First-principles data

With r²SCAN, we obtain for In_Zr^{0} (13-fold site) in MgZr3Pt2PdIn2 [Cm] (pure-element reservoirs, 27-atom supercell) a defect formation energy of 1.33 eV. Calculations on Sr_Sn^{0} (5-fold site) in Sr2Au4AgSn3 [P-4m2] (pure-element reservoirs, 30-atom supercell) with SevenNet-0 (machine-learned potential) yield a defect formation energy of -0.07 eV.